(0001) rhombohedral BaCu4Ge2 surface [R-3m]
functional: RPBE
adsorption energy of intact H2O (RPBE): -0.59 eV

(0 2 1) orthorhombic YZr3N4 surface [Cmmm]
functional: RPBE
adsorption energy of intact H2O (RPBE): -0.44 eV

(0001) hexagonal Zr2Fe3Al surface [P6_3/mmc]
functional: RPBE
adsorption energy of intact H2O (RPBE): -0.58 eV

(1 1 4) tetragonal Pt4Cu3Ge surface [I4/mmm]
functional: RPBE
adsorption energy of intact H2O (RPBE): -0.13 eV

(10-10) hexagonal Hf5Al3C surface [P6_3/mcm]
functional: RPBE
adsorption energy of intact H2O (RPBE): -0.62 eV

(2 0 1) orthorhombic ScTi3N4 surface [Cmmm]
functional: RPBE
adsorption energy of intact H2O (RPBE): -0.38 eV

(1 1 2) tetragonal GaAlSb2 surface [P-4m2]
functional: RPBE
adsorption energy of intact H2O (RPBE): -0.64 eV

(1 0 0) cubic HfTa3C4 surface [Pm-3m]
functional: RPBE
adsorption energy of intact H2O (RPBE): -0.40 eV

(1 1 0) cubic LiNiRuSi surface [F-43m]
functional: RPBE
adsorption energy of intact H2O (RPBE): -0.46 eV

Sc3TiN4 [Cmmm], (201) surface
functional: RPBE
adsorption energy of intact H2O (RPBE): -0.35 eV